Calculated properties

1. ordered Ba0.5Ca0.5Ge2Se5 (#1): DFT-PBEsol (remark: doubtful) mean electron effective mass 0.48 m_e
2. Zr2Co2Au (#71): PET-OMat-S (machine-learned potential) shear modulus (Hill average) 34.56 GPa, Young's modulus (Hill average) 96.20 GPa, Poisson's ratio (Hill average) 0.392, longitudinal speed of sound in a polycrystal 4.409 km/s, transverse speed of sound in a polycrystal 1.861 km/s, elastic Debye temperature 245.8 K